First-principles data

Pb2Ac2O7 in Fd-3m by HSE06 → calculated direct band gap 1.77 eV, calculated Eg^SOC 1.73 eV, calculated min. direct gap (incl. SOC) 1.73 eV
Ca6In2NS in Fm-3m by r2SCAN+rVV10 → K/G 1.30, compressional wave velocity 5.38 km s⁻¹, transverse speed of sound 3.31 km s⁻¹, mean sound speed 3.65 km s⁻¹, Debye temperature TD 364 K, minimum lattice thermal conductivity κ_min 0.75 W/(m K)
BaIrO5 in P-1 by r²SCAN → K/G 2.25, compressional wave velocity 3.79 km s⁻¹, transverse speed of sound 2.00 km s⁻¹, mean sound speed 2.24 km s⁻¹, Debye temperature TD 277 K, minimum lattice thermal conductivity κ_min 0.75 W/(m K)
BaLa2S4 in Cmcm by HSE06 → calculated energy band gap 2.43 eV
Sc2Pd2Ga in C2/c by r²SCAN → NN Pd–Ga separation 2.56 Å, NN Sc–Pd separation 2.76 Å
AgSn2Se3S in R-3m by r2SCAN+rVV10 → occupation n_4d per Ag atom 9.8, normalized first moment of the occupied Ag 4d projected density of states about EF -4.41 eV, occupation n_5s per Sn atom 1.4, normalized first moment of the occupied Sn 5s projected density of states about EF -7.81 eV, occupation n_5p per Sn atom 1.9, occupation n_4p per Se atom 4.5
RbAgFe2Cl8 in C2/m by r2SCAN+U+rVV10 shifted to the HSE06 gap → calculated onset energy in excess of the band gap Eg 0.00 eV, threshold energy for direct absorption of 10 per micrometer 2.80 eV, direct contribution to the absorption coefficient at 589 nm 0.00 per μm, ideal PCE at 0.5 μm absorber thickness (direct transitions only) 8.4 %
Li2AuGa in F-43m by r²SCAN → mean Li Bader volume 3.5 Å³, mean Au Bader volume 31.8 Å³, mean Ga Bader volume 20.0 Å³
Ca2Au3Ga2 in Cmcm by r²SCAN → abs. cross section per particle volume (small sphere in water, 400–700 nm) 22 μm²/μm³, abs. cross section per particle volume (small sphere in water, 700–1350 nm) 5.8 μm²/μm³
RbCaFe2I8 in P1 by r2SCAN+U+rVV10 → mean Rb Bader volume 34.9 Å³, mean Ca Bader volume 14.6 Å³, mean Fe Bader volume 15.1 Å³, mean I Bader volume 51.4 Å³
La2NiIn in P4/mmm by r²SCAN → La 5d partial density of states at the Fermi level per eV per La atom 0.72, La 4f partial density of states at the Fermi level per eV per La atom 0.097, Ni 3d partial density of states at the Fermi level per eV per Ni atom 0.34, In 5s partial density of states at the Fermi level per eV per In atom 0.048, In 5p partial density of states at the Fermi level per eV per In atom 0.45
C7H12Cl2O in P-1 by r2SCAN+rVV10 → mean atoms-in-molecules (AIM) charge on C 0.17 e, mean atoms-in-molecules (AIM) charge on H 0.04 e, mean atoms-in-molecules (AIM) charge on O -1.22 e, mean atoms-in-molecules (AIM) charge on Cl -0.26 e